DFT results

Calculations on C28H30N4O4 (No. 2) with r2SCAN+rVV10 yield an electron occupation of the 2p subshell per carbon atom of 2.8, a mean energy of the filled carbon 2p states measured from the valence band edge of -4.94 eV, an electron occupation of the 1s subshell per hydrogen atom of 0.7, a mean energy of the filled hydrogen 1s states measured from the valence band edge of -5.46 eV, an electron occupation of the 2p subshell per oxygen atom of 4.6 and a mean energy of the filled oxygen 2p states measured from the valence band edge of -4.08 eV.

With r2SCAN+U, we obtain for Na2MnC2O6 (No. 148) an electron occupation of the 3d subshell per manganese atom of 5.2, a mean energy of the filled manganese 3d states measured from the valence band edge of -2.06 eV, an electron occupation of the 2p subshell per carbon atom of 1.4, a mean energy of the filled carbon 2p states measured from the valence band edge of -6.91 eV, an electron occupation of the 2p subshell per oxygen atom of 4.9 and a mean energy of the filled oxygen 2p states measured from the valence band edge of -4.04 eV.